We ran r2SCAN+rVV10 on Li<sub>26</sub>AgBi<sub>9</sub> [P31m, #157] and found that its density is 5.37 g cm⁻³, its signed distance to the hull of all other phases (positive above) is 5 meV atom⁻¹ and its energy of cohesion is 2.49 eV atom⁻¹.
Experimentally, MnMoO4 (α, C2/m) has a density of 4.02 g/cm³. When wolframite-type MnMoO<sub>4</sub> [P2/c, #13] is calculated with DFT-r2SCAN, the density is 5.32 g cm⁻³, the signed distance to the hull of all other phases (positive above) is -58 meV atom⁻¹ and the energy of cohesion is 5.53 eV atom⁻¹.